Hf2Ga2Al (Fdd2, orthorhombic) by PBEsol => formation energy from the elements -0.54 eV/atom
Sr2Au2PAs (P-6m2, hexagonal), (11-20) slab, 6.6 Å thin film by sX-LDA => CBM depth below vacuum 4.12 eV